We ran PBEsol on the band of the C-C stretch of CH bonded to two C and Hf (mixed with the bend of CH bonded to two C and Hf; the higher in wavenumber of 2 such; 4 modes per cell) at the reacting site after the step O-Hf(C5H5)2Cl* + H2O → O-Hf(C5H5)2(OH)* + HCl (earlier: HfCp2Cl2 binds at O-H and loses Cl as HCl) on (101) surface of α-cristobalite SiO2 with 4.9 Q³ silanols/nm² (1.6 nm² cell) (remark: not checked against measurements; another conformer than in r2SCAN+rVV10; the product may have lower forms; rough, from few k-points) and found that its in-plane infrared intensity I_x + I_y per cell is 3.5 km/mol.